Simulation summary

[r²SCAN on HSE06 geometries] wurtzite GaN (space group P63mc), K on Ga's site, charge -1, spin 1/2, about Cs symmetry, nucleus: Ga with 4 N at 1.93 to 1.96 Å, 1.96 Å from the atom with the most spin (remark: the isotropic part lacks core polarization; in a test radical the isotropic part was over 25% off the all-electron value): Fermi contact term for ⁶⁹Ga = -79.2 MHz, ⁶⁹Ga anisotropic hyperfine parameter b (A∥ = a + 2b) = -2.85 MHz